{"formula": "AgCu2Br3", "sg": "Cmcm", "xc": "r²SCAN", "formation energy [eV per atom]": -0.39}
{"formula": "C2 Sc1 V1", "sg": "No. 166", "xc": "PET-MAD-S 1.6 (machine-learned potential)", "formation energy [eV per atom]": -0.64}